First-principles data

Within r²SCAN, Na3Rh2VS6 (C2/m) is found to have a magnetic moment on the vanadium atom of 1.74 μ_B.

Within r²SCAN, Mg2CuAg5 (Pbam) is found to have a Vzz(Mg) of 0.07 ×10²¹ V/m², an EFG asymmetry parameter η at the Mg site of 0.81, a magnitude of CQ(Mg) of 0.353 MHz, a highest zero-field quadrupole resonance frequency of the Mg nuclei of 0.096 MHz, a Vzz(Cu) of -1.38 ×10²¹ V/m² and an EFG asymmetry parameter η at the Cu site of 0.33.

Within r²SCAN, Ba2Ca3Si4 (C2/m) is found to have an average Bader volume of Ba of 31.1 Å^3, an average Bader volume of Ca of 16.6 Å^3 and an average Bader volume of Si of 38.6 Å^3.

Cr2Ni9As (P-1) was studied in r²SCAN, where its net magnetization equals 0.00 μ_B/atom.